crystal & symmetry & case & measured & theory & result \\
\hline
orthorhombic BiPO$_4$ & Cmcm & 6 GPa & - & HSE06+BSE & binding energy of the lowest direct exciton 0.485 eV; energy of the lowest bright exciton 5.024 eV; refractive index at 589 nm with excitons 2.159 \\
orthorhombic BaMg$_2$O$_3$ & Immm & - & - & G0W0+BSE & binding energy of the lowest direct exciton 0.504 eV; refractive index at 589 nm with excitons 1.992 \\
Na2Li2SnO4 & C2/m & - & - & HSE06+BSE & binding energy of the lowest direct exciton 0.680 eV; energy of the lowest bright exciton 3.188 eV; refractive index at 589 nm with excitons 1.842 \\
β-BeO & - & biaxially strained by +2.4% in the (001) plane & unstrained BeO (hexagonal, P63mc): refractive index = 1.72 (at 589 nm); unstrained BeO (wurtzite, P63mc): exciton binding energy = 175 meV & HSE06+BSE & binding energy of the lowest direct exciton 0.717 eV; refractive index at 589 nm with excitons 1.758 \\